Computed values

HgCrO4 (space group Cmcm) by DFT (r2SCAN) -> Pugh ratio (K/G) 6.66, P-wave velocity VP 3.18 km/s, transverse elastic wave velocity vt 1.12 km/s, Debye sound velocity vD 1.28 km/s, T_Debye 154 K, minimum lattice thermal conductivity 0.50 W/mK
cubic Rb2BiCuBr6 (space group Fm-3m, no. 225) by r2SCAN+rVV10 -> average Bader volume per Rb atom 31.1 Å3, average Bader volume per Bi atom 21.8 Å3, average Bader volume per Cu atom 12.3 Å3, average Bader volume per Br atom 37.6 Å3
CoIr3 (space group P4/mmm), 193Ir Mössbauer spectrum by DFT (r2SCAN) -> average isomer shift relative to Ir metal 0.26 mm/s
tetragonal La2Rh4PdSb3 (space group P-4m2, no. 115) by DFT (r2SCAN) -> DOS at EF with SOC 0.55 per eV per atom
B20 RhGe (space group P213) by DFT (r2SCAN) -> perceptual lightness L* 77, a* (CIELAB colour) -5, colour coordinate b* 0.00, colour coordinate C* (CIELAB) 5
cubic Li2TlSb (space group Fm-3m, no. 225) by DFT (r2SCAN) -> energy spacing of the two uppermost valence bands 0.94 eV
tetragonal LaGdCu2O2S2 (space group P4mm, no. 99) by DFT (r2SCAN) -> principal EFG component Vzz at the O site -1.33 ×10²¹ V/m², O-site field-gradient asymmetry parameter 0.45, O NQCC (absolute value) 0.822 MHz, position of the highest-frequency peak in the oxygen NQR spectrum 0.238 MHz
SrMgInAl2 (space group Imm2) by DFT (r2SCAN) -> average volume per atom 24.9 Å³/atom
La2Zn3GaGe4 (space group P-4m2) by DFT (r2SCAN) -> resistivity–mean free path product along the worst axis 72.4 ×10⁻¹⁶ Ω m²
orthorhombic Ge3SiTe4 (space group Pmn21, no. 31) by r2SCAN+rVV10 shifted to the HSE06 gap -> n(0) 7.29, electronic part of the relative permittivity (εel) 53.2, index of refraction n for 589 nm light 3.66, birefringence in the long-wavelength limit 2.611, birefringence Δn at 589 nm 3.984, direct absorption onset at α = 1 μm⁻¹ 0.55 eV
tetragonal Ti5CrSb2 (space group I4/mcm, no. 140) by DFT (r2SCAN) -> Sb NQCC (absolute value) 169 MHz, position of the highest-frequency peak in the antimony NQR spectrum 44.9 MHz
MnHP2O7 (space group P21/c) by r2SCAN+U -> electron effective mass along the c axis 25 m_0
orthorhombic Ta6W5Ga (space group Immm, no. 71) by DFT (r2SCAN) -> abs. cross section per particle volume (small sphere in water, 400–700 nm) 12 μm²/μm³, abs. cross section per particle volume (small sphere in water, 700–1350 nm) 4.1 μm²/μm³
HgCrCl2 (space group C2/m) by r2SCAN+U+rVV10 -> E_f -0.95 eV atom⁻¹
hexagonal YNb4S8 (space group P63/mmc, no. 194) by DFT (r2SCAN) -> average QTAIM charge of Y 2.03 e, average QTAIM charge of Nb 1.58 e, average QTAIM charge of S -1.04 e
WNi (space group P21/m) by DFT (r2SCAN) -> 46 component of the elastic stiffness tensor in Voigt notation -30.2 GPa
monoclinic Y5Pt (space group C2/m, no. 12) by DFT (r2SCAN) -> minimum yttrium–platinum bond distance d_min 2.90 Å, NN Y–Y separation 3.39 Å
rhombohedral Mg4CuAu3 (space group R-3m, no. 166) by DFT (r2SCAN) -> average Bader volume per Mg atom 5.7 Å3, average Bader volume per Cu atom 21.1 Å3, average Bader volume per Au atom 30.6 Å3
Hf2Pt3Au3 (space group R32) by DFT (r2SCAN) -> DOS at EF with SOC 0.40 per eV per atom
tetragonal ScTiRu2 (space group P4/mmm, no. 123) by DFT (r2SCAN) -> minimum titanium–ruthenium bond distance d_min 2.65 Å, minimum scandium–ruthenium bond distance d_min 2.77 Å
cubic ScRuRhSb (space group F-43m, no. 216) by DFT (r2SCAN) -> compression modulus 180 GPa
ZnTi4N3 (space group P63/mmc) by DFT (r2SCAN) -> ε2^inter(3 eV) 9.0, ε2^inter(5 eV) 8.7
orthorhombic Zn2TiON2 (space group Cmc21, no. 36) by DFT (r2SCAN) -> compression modulus 131 GPa
tetragonal Ir5Sn6Bi (space group I4mm, no. 107) by DFT (r2SCAN) -> abs. cross section per particle volume (small sphere in water, 400–700 nm) 10 μm²/μm³, abs. cross section per particle volume (small sphere in water, 700–1350 nm) 3.0 μm²/μm³